Computed values

* ZrTiO4 (P2/c), Zr vacancy: r2SCAN with HSE06 band edges transition level (+3/+4) below Ec 3.74 eV, transition level (0/+3) above Ev 1.06 eV, transition level (0/+3) below Ec 3.69 eV, acceptor ionization energy (−1/0) 1.49 eV, acceptor level (−1/0) below Ec 3.26 eV
* chalcopyrite CdSb2Sn, (101) surface plane, outermost layer Sb, subsurface Cd, Sb and Sn: r2SCAN+rVV10 work function φ 4.37 eV